| formula | space group | system | theory | work function Φ [eV] |
|---|---|---|---|---|
| TiTa2Mo | Immm | (010) surface, 4.6 Å film | HSE06 hybrid DFT | 4.65 |
| Cs5CuBi2 | R-3m | (10-10)-oriented surface, 9.3 Å film | GGA-PBEsol | 2.03 |
| Cu4Zn5 | I4/mmm | (110)-oriented surface, 11.2 Å film | r2SCAN meta-GGA | 4.50 |
| Sr5Zn2 | C2/c | (001)-oriented surface, 8.1 Å film | r2SCAN meta-GGA | 2.63 |